Simulation summary

Sr2Mg2P3 in #12
functional: r²SCAN
average on-site force constant of Sr: 73 N/m
average on-site force constant of Mg: 98 N/m
average on-site force constant of P: 110 N/m